DFT results

According to HSE06, with a core hole and no reference, Rb2CeO3 [C2/m] has a mean EB(O 1s) from core-hole HSE06 of 525.66 eV.